Calculated properties

TiO3 (space group Cmcm) | MVS (remark: doubtful) | hole effective mass m_h* harmonically averaged over directions: 3.391 m_e
HfTi2Si6 (space group C222) | PBEsol+DMFT | highest long-lived on-site d-electron moment in the paramagnetic (PM) phase: 0.053 μB | maximum short-time (τ = 0) d-shell moment: 1.627 μB | QP mass enhancement: 1.072
ZrFeRhGa (space group F-43m), at 3 GPa | PBEsol | minimum optical phonon frequency ω_min at the Γ point (imaginary modes negative): 198.5 cm⁻¹
BaGa5 (space group P6/mmm) | HSE06 (remark: without LO-TO splitting) | highest Γ-point phonon frequency: 159 cm⁻¹
Ti5Cu (space group P4/mmm) | r2SCAN | ρ × λ parallel to the c axis: 14.87 10⁻¹⁶ Ω m²
Ba2LaBiO6 (space group C2/m), uniaxially strained by -3% along [010] | r2SCAN (remark: without LO-TO splitting) | highest Γ-point phonon frequency: 659 cm⁻¹
Rb2ThPbS4 (space group P2/m) | r2SCAN | relative permittivity ε_r (electronic contribution, averaged over directions): 4.992 | directionally averaged long-wavelength refractive index: 2.234
InAu2AsS4 (space group P1) | r2SCAN (remark: doubtful: this method may have relaxed the cell to another structure than the given one) | relative permittivity ε_r (electronic contribution, averaged over directions): 6.598
Be2CuGaS4 (space group I-42m) | PBEsol | elastic stiffness c13: 72.28 GPa | elastic stiffness c33: 140.9 GPa | elastic stiffness c44: 65.95 GPa | Poisson's ratio (Voigt–Reuss–Hill average): 0.274 | polycrystalline P-wave velocity: 6.657 km s⁻¹ | shear sound speed (polycrystalline): 3.712 km s⁻¹
Ga6P3NSb2 (space group Cm) | PBEsol | polycrystalline P-wave velocity: 4.992 km s⁻¹ | shear sound speed (polycrystalline): 2.791 km s⁻¹ | Debye temperature (elastic): 336.5 K
Zr3CuAl3Si2 (space group P-62m) | PET-MAD-S 1.6 (machine-learned potential) | elastic stiffness c44: 97.44 GPa | Poisson's ratio (Voigt–Reuss–Hill average): 0.281 | polycrystalline P-wave velocity: 6.256 km s⁻¹ | shear sound speed (polycrystalline): 3.451 km s⁻¹ | Debye temperature (elastic): 449.0 K
CaCoCu2 (space group R3m) | PBEsol+SOC | magnetization M: 0.3 μB per atom
ScZn2 (space group P6/mmm) | r²SCAN+D3(BJ)-ATM | ρ × λ parallel to the c axis: 6.703 10⁻¹⁶ Ω m²
CsNbF3 (space group Pm-3m) | PBEsol | formation energy per atom: -2.1 eV per atom
NbVCu8 (space group Cmmm) | PBEsol | Debye temperature (elastic): 382.1 K
ZrGaAl2 (space group I4/mmm) | PBEsol | cell volume per atom: 17 Å3/atom